| formula | symmetry | theory | largest electro-optic tensor element rij [pm/V] | largest product of the cubed refractive index and the Pockels coefficient [pm/V] | maximum electro-optic figure of merit n³r/ε (ε along the field) [pm/V] |
|---|---|---|---|---|---|
| rhombohedral perovskite BiAlO₃ | - | DFT (r2SCAN) | 21.1 | 265 | 6.43 |
| monoclinic AsOF | Cc, monoclinic | r²SCAN and r²SCAN+rVV10 | 5.64 | 25.9 | 5.82 |
| Ga4GeS7 | Pc | DFT (r2SCAN) | 3.62 | 49.9 | 3.54 |
| tetragonal Zn₂GeSe₄ | I4̄2m, tetragonal | DFT (r2SCAN) | 4.68 | 81.3 | 8.61 |